Computed values

formula; case; theory; remark; result
surface reaction H2O2(ads) → 2 OH(ads) on Mo(110) with 2.3 preadsorbed acetylacetonate ligands per nm²; 1.75 nm² cell, acac: acetylacetonate; harmonic transition-state theory on rev-vdW-DF2; "this method missed its lab check on clean surfaces' barriers; the layer rearranges into a lower form than its reference; the layer has a lower arrangement that the search missed; no saddle, as the path falls straight to the products; may be too fast, as any rise to the separated fragments isn't counted; a reactant or product has no intact minimum"; log10 of the reverse rate constant in s⁻¹ at 300 °C, per site at unit coverages -28.6
reconstructed α-cristobalite SiO2(101) with NH2, after replacing 2.5 NH2 per nm² by F; simulation cell with a 1.63 nm² cross-section parallel to the surface; HSE06//r2SCAN+rVV10; the surface is metastable, as it has a lower form; E_vac(modified) − E_vac(unmodified), each relative to the potential deep in the slab 1.28 eV
surface reaction N2H4(ads) → 2 NH2(ads) on Rh(211) with 1.7 preadsorbed acetylacetonate ligands per nm²; 1.78 nm² cell, acac: acetylacetonate; harmonic transition-state theory on r2SCAN+rVV10//rev-vdW-DF2; "the same calculation in rev-vdW-DF2 missed its lab check on clean surfaces' barriers; any barrier to entering the layer is left out; the slab's lower magnetic state isn't used"; common logarithm of the reaction probability per surface collision from the gas phase at 300 °C, layer blocking not included 0.0
bare β-Si3N4(0001); "C atom (bonded to 3 H and C; C-C 1.53 Å; one of 3 alike) of intact adsorbed W(NtBu)2(NMe2)2, coverage 0.67 per nm²"; r2SCAN+rVV10; "the surface is metastable, as it has a lower form; partly dissociated, with a bond stretched by over 18%"; "min. C-H bond distance 1.08 angstrom; max. C-H bond distance 1.09 angstrom; height above the topmost non-hydrogen atom of the adsorbate-free surface 3.0 angstrom"